First-principles data

With GGA-PBEsol, we obtain for a sheet of CrPSe4 an ionisation energy of 5.18 eV.
Calculations on a sheet of Bi3SbSe6 (uniaxially strained in-plane by +2%, normal to a shortest lattice vector) with rSCAN (remark: doubtful) yield an ionisation energy of 6.00 eV.
With GGA-PBE, we obtain for a sheet of GeSe an ionisation energy of 4.53 eV.
Calculations on a sheet of WSSe (biaxial in-plane strain ε = +0.8%) with r²SCAN (remark: doubtful) yield an ionisation energy of 5.95 eV.
With PBE0@PBE, we obtain for a sheet of W3Se5Te (remark: doubtful) an ionisation energy of 5.41 eV.
With GGA-PBE, we obtain for a sheet of SnBi2Se4 (remark: doubtful) an ionisation energy of 5.59 eV.
With r²SCAN, we obtain for a sheet of InGaS2 (remark: doubtful) an ionisation energy of 6.77 eV.
With LDA, we obtain for a sheet of Bi2AsSb3Se4Te5 (uniaxial ε = +2.4% along the shortest lattice translation) (remark: doubtful) an ionisation energy of 5.24 eV.
Calculations on a sheet of ZrSSe with HSE yield an ionisation energy of 6.29 eV.
With SCAN, we obtain for a sheet of Ge2PBr (uniaxial ε = +1.2% along the shortest lattice translation) an ionisation energy of 5.73 eV.
Calculations on a sheet of PbPS3 (fixed SnPS3 cell) with optB86b-vdW yield an ionisation energy of 6.24 eV.
With HSE06@PBE, we obtain for a sheet of Sb2S3 an ionisation energy of 6.10 eV.